r2SCAN predicts that a Ga atom (bonded to 4 O; 3.29 Å from the defect) at interstitial H (charge -1; as H on metal; nearest metals Zn at 1.6 Å, In at 2.1 Å, Zn at 2.8 Å, In at 3.0 Å and Ga at 3.3 Å) in InGaZnO4 in the amorphous phase (remark: not checked against measurements; a learned potential made the glass; usually not the lowest form at this charge; without the cell's charged background, about 0.2 eV higher per unit of positive charge; with the core hole its sign may differ) has an initial-state Ga 1s binding-energy shift (relative to its element's mean in the defect-free film) of -0.17 eV and an initial-state Ga 1s binding-energy shift (relative to the same atom without the defect) of -0.03 eV.

r²SCAN+rVV10 on rescaled rev-vdW-DF2 geometries gives Hf in place of one Si atom in the top plane of the Si-terminated tetragonal MoSi2(112) surface (remark: the same calculation in rev-vdW-DF2 missed its lab check on pure metals) a substitution energy (Hf taken from solid Hf, Si returned to solid Si) of -0.09 eV and a segregation energy (from the like site 4.4 Å deep, negative if this site is favored) of -1.23 eV.

r2SCAN gives ZnO (P63mc) with Ga on 2.08% of the Zn sites (8.8×10²⁰ cm⁻³) (periodic array of neutral dopants, at the undoped r2SCAN lattice, no spin-orbit coupling) (remark: not checked against measurements) a shift of the valence band edge on doping (aligned at the host's cores) of -0.027 eV, a spectral weight kept by the valence band edge of 94 %, a share of the valence band edge on Ga of 0.1 %, a shift of the conduction band edge on doping (aligned at the host's cores) of -0.070 eV, a spectral weight kept by the conduction band edge of 99 % and a share of the conduction band edge on Ga of 1.8 %.

r²SCAN+rVV10 predicts that GaCl3-adsorbed α-quartz SiO2 (0001) surface, 9.7 geminal silanol groups/nm² (coverage 0.70 per nm², intact) (remark: this method missed its lab check; counts from the monomer, though the vapour can be largely dimers) has an adsorption energy (negative if bound) of -1.26 eV.

r²SCAN ΔSCF predicts that an O atom (neighbours Ga at 1.89 Å (which has 5 O), Ga at 1.89 Å (3 O), Ga at 1.92 Å (6 O); 2.79 Å from the defect) at interstitial H (charge -1; as H on metal; nearest metals Ga at 1.6 Å, Ga at 2.4 Å, Ga at 2.6 Å, Ga at 2.9 Å and Ga at 2.9 Å) in amorphous Ga2O3 (remark: not checked against measurements; a learned potential made the glass; the structure isn't a minimum in HSE06; usually not the lowest form at this charge; without the cell's charged background, about 0.2 eV higher per unit of positive charge) has a core-level O 1s binding-energy shift (relative to its element's mean in the defect-free film) of -0.45 eV.

HSE06 on r²SCAN geometries predicts that an In atom (bonded to 5 O at 2.08 to 2.27 Å) in amorphous ternary oxide containing indium and zinc in a mole ratio of 1 to 1 (defect-free, quenched sample 3) (remark: such values missed their lab check, which had only other elements; a learned potential made the glass) has a quadrupole coupling C_Q of ¹¹⁵In of -138 MHz.

HSE06 predicts that zinc-doped HfO2 in the polar Pca2_1 phase, Zn on 9.38% of cation sites with compensating V_O on 4.69% of O sites (stress-free, one quasi-random Hf29Zn3O61 cell) has a mean static permittivity (at fixed strain) of 21.9, a static permittivity along the long axis a (at fixed strain) of 19.0, a static permittivity along b (at fixed strain) of 23.0 and a static permittivity along the polar axis c (at fixed strain) of 23.8.

one-shot HSE06 on r²SCAN+rVV10 orbitals and geometries gives a freestanding (110)-oriented rutile TiO2 (P42/mnm) film 4 cation layers thick (at -2% biaxial strain, bare) (remark: not checked against measurements) a surface energy (mean of both faces, relative to the equally strained crystal) of 0.38 J/m².